HSE06-D3(BJ)//r²SCAN+rVV10 gives the etch step (*O)2SiF2 + HF(g) + H2O(g) → (*O)SiF3 + *OH + H2O(g) (HF breaking the Si-O back bond, with H2O as the proton's relay) on (0001)-oriented α-quartz (SiO2) with surface fluorine at an areal density of 9.7 atoms/nm² (1.44 nm² supercell) (remark: not checked against measurements; a better way to the gas may need less; a state may be no true minimum) an energy required to desorb the volatile reaction product of 0.57 eV.